Sc2ZnVO6 [P1] was studied in r2SCAN meta-GGA, where its max. atomic spin moment ms equals 0.801 μB.
Within r2SCAN meta-GGA, the (001) facet of Pt8Sn [I4/mmm] (7.9-Å-thick slab) is found to have an E_surf of 1.79 J m⁻².